At the BLYP level, Sr2Pb4Te3Se3 in No. 12 (remark: doubtful: it includes the strain energy of another functional's geometry) shows an energy of mixing ΔE_mix (reference states: SrPb2Te3 and SrPb2Se3, both in space group Immm) of 16.28 meV per atom.